formula & system & theory & d$_{avg}$ of the bonds involved in the stretching mode [Å] \\
\hline
low-cristobalite SiO$_{2}$(101) (single-silanol coverage: 4.9 nm⁻²) & band of the O-H stretch of weakly hydrogen-bonded OH bonded to Si (the higher in wavenumber of 2 such; 2 modes per cell) at the reacting site before the step O-H* + SiMe3(NEt2) → O-SiMe2(NEt2)* + CH4, computational cell 1.6 nm² in area & DFT (PBEsol) & 0.979 \\